Computed values

Calculations on Fm-3m BaTe(100) on P3121 GeO2(10-11) with r²SCAN+rVV10 yield a work of separation of 0.58 J/m² and an interface dipole of -1.54 eV. With r²SCAN+rVV10, we obtain for Pbcn W2C(010) on Fm-3m Be2C(111) (remark: this method failed a lab check: work of separation) a work of separation of 2.49 J/m². Calculations on ZnSnP2(100) (I-42d) on top of Si3Ge(110) (P-4m2) [diamond structure (100)] with r²SCAN+rVV10 yield a work of separation of 2.38 J/m² and an interface dipole of -1.05 eV. With r²SCAN+rVV10, we obtain for Mo3Al2C(100) (P4_132) on top of TaAs2(20-1) (C2/m) (remark: the work of separation and contact potential missed their lab checks) a work of separation of 2.63 J/m². With r²SCAN+rVV10, we obtain for SrTl(110) (Pm-3m) on top of NbP(001) (I4_1md) (remark: the work of separation and contact potential missed their lab checks) a work of separation of 1.42 J/m² and a contact potential of -1.47 eV. With r²SCAN+rVV10, we obtain for Fm-3m NbN(100) on Cc Ga2S3(010) (remark: this method failed a lab check: work of separation) a work of separation of 0.77 J/m². With r²SCAN+rVV10, we obtain for lithium niobate-structured LiTaO3(11−20) with a Ti(0001) overlayer (remark: this method failed its lab check) a work of separation of 2.89 J/m², a work of adhesion (at most twice the metal's surface energy) of 2.89 J/m² and a contact angle of 78 degrees. Calculations on ζ-Fe2N-structured Mo2C(101) with a Pb(001) overlayer with r²SCAN+rVV10 yield a work of separation of 1.75 J/m², a work of adhesion (at most twice the metal's surface energy) of 0.93 J/m² and a contact angle of 0 degrees.